DFT-PBEsol gives SrIn₄AgPd₂ (Immm) a formation energy from the elements of -0.47 eV/atom.
DFT-HSE06 predicts that Ba₃PbSbSe₂Br (Immm) has a highest Gamma-point phonon wavenumber of the calculated cell of 134.7 cm^-1.
TPSS predicts that Sc2GeS (R-3m) (remark: doubtful: it includes the strain energy of another functional's geometry) has a formation energy from the elements of -1.42 eV/atom.
PET-MAD-S 1.6 (machine-learned potential) gives Ta₃Nb₃As₃Sb₂P (C2) (external pressure of 2 GPa) (remark: without LO-TO splitting) a highest-frequency Γ mode without LO–TO splitting of 351 cm^-1.